DFT results

r2SCAN meta-GGA gives a (1 0 0) slab of tetragonal BaCoAuP (barium cobalt gold phosphide) [P4/nmm, No. 129] (5.7 Å thick layer) (remark: doubtful) an electron work function of 3.37 eV.
mBEEF gives the (100) surface of InTeS [Cmcm] (7.8 Å film) an electron work function of 5.41 eV.
HSE12 gives tetragonal Ca2LaIn9 intermetallic [P4/mmm, No. 123] a density of states N(E) averaged over approximately E_F ± 0.4 eV of 0.401 states/eV per atom.
DFT-LDA gives a Br atom occupying a S lattice site (next to 1 Ag, 1 In and 2 Sb) in orthorhombic AgInSbS4 [Imma, No. 74] (1 in every 16 substituted) an energy of substitution of -0.76 eV.
PET-OMat-S (machine-learned potential) gives monoclinic Cs2BaCd2S4 (cesium barium cadmium sulfide) [C2/m, No. 12] an elastic-constant Debye temperature T_D of 161.4 K.
DFT (PBEsol) gives neutral interstitial La in monoclinic La6GeBi2Te3 [C2/m, No. 12] (pure-element reservoirs, 36-atom supercell) a defect formation energy of 2.65 eV.
r2SCAN meta-GGA predicts that neutral Au on the Mg site (site 2 of 2) in orthorhombic Mg2Au intermetallic [Pnma, No. 62] (supercell size: 24 atoms, chemical potential limit: Au-rich) has a defect formation energy of -0.85 eV.
DFT (PBEsol) gives a (1 0 0) slab of orthorhombic VFePt2 intermetallic [Pmmn, No. 59] (6.4 Å thick layer) (remark: doubtful) an electron work function of 5.09 eV.
HSE06 hybrid DFT gives monoclinic SnGe4Si [Cm, No. 8] a formation energy from the elements of 0.05 eV atom⁻¹.
r2SCAN meta-GGA gives the (311) surface of L12 Pt3In [Pm-3m] (7.2 Å film) an electron work function of 4.94 eV.
r²SCAN+SOC gives a (1 0 0) slab of monoclinic Pd4AuSn intermetallic [C2/m, No. 12] (12.5 Å thick layer) (remark: doubtful: it includes the strain energy of another functional's geometry) a surface energy γ of 1.48 J/m2.
HSE12s gives a (11-20) slab of rhombohedral Au2Cu3InSn6 intermetallic [R-3, No. 148] (3.7 Å thick layer) (remark: doubtful) an electron work function of 4.42 eV.
r2SCAN meta-GGA predicts that a neutral O vacancy (site 2 of 2) in Sc2CoSnO6 [R3] (40-atom cell) has an average outward relaxation of the first-neighbor shell around the defect of 0.038 Å and a max. displacement of host atoms of 0.235 Å.
rVV10 gives monoclinic Ca2CdI6 (calcium cadmium iodide) [C2/m, No. 12] a bulk elastic modulus of 17 GPa.
r²SCAN+rVV10 predicts that a Mn atom occupying a Mg lattice site (next to 4 In and 8 Mg) in tetragonal ordered Mg3In0.5Al0.5 [P4/mmm, No. 123] (1 in every 24 substituted) (remark: doubtful) has a total magnetic moment per cell of 3.459 Bohr magnetons.
r²SCAN+SOC predicts that Cd substituting for Ag in AgGa2Se4 [P-42m] (1 in 4) (remark: doubtful: it includes the strain energy of another functional's geometry) has an energy of substitution of -1.41 eV.
PBEsol+DMFT gives a Cr atom occupying a Mn lattice site in rhombohedral Mn2Pd4SnSb (manganese palladium tin antimonide) [R-3m, No. 166] (1 in every 8 substituted) a maximum PM-phase persistent d-shell moment of 4.458 Bohr magnetons and a maximum short-time (τ = 0) d-shell moment of 4.526 Bohr magnetons.
r²SCAN+D3(BJ)+SOC gives a Na atom occupying a Hf lattice site in trigonal HfZrSn intermetallic [P31m, No. 157] (1 in every 9 substituted) (remark: doubtful: it includes the strain energy of another functional's geometry) an energy of substitution of 1.50 eV.
DFT (PBEsol) predicts that cubic ZrRhZnIn intermetallic [F-43m, No. 216] has an atomic volume of 16.9 Å^3/atom.
r²SCAN+D3(BJ)-ATM gives a (0 0 1) slab of orthorhombic RuRh5Al6 intermetallic [Immm, No. 71] (12.6 Å thick layer) a surface energy γ of 2.49 J/m2.
PBEsol+U predicts that a Mn atom occupying a Ti lattice site in antiferrodistortive strontium titanium oxide (1 in every 8 substituted) has a total magnetic moment per cell of 3.001 Bohr magnetons and a highest spin moment of any atom of 2.957 Bohr magnetons.
r2SCAN meta-GGA gives a neutral Sn vacancy in Ti6PdSn [Pm-3] (32-atom cell, from the pure elements) a defect formation energy of 4.10 eV.
r2SCAN meta-GGA gives a N atom occupying an O lattice site (next to 2 Sc and 1 Ta) in orthorhombic Sc2TaNbO8 (scandium tantalum niobium oxide) [Immm, No. 71] (doped with 12.5% nitrogen) a total magnetic moment per cell of 1 Bohr magnetons.
BLYP predicts that an Y atom occupying an In lattice site in thortveitite-type indium pyrosilicate (1 in every 8 substituted) has a calculated largest energy gap near the Fermi level of 3.105 eV and a calculated energy gap between occupied and unoccupied states of 3.105 eV.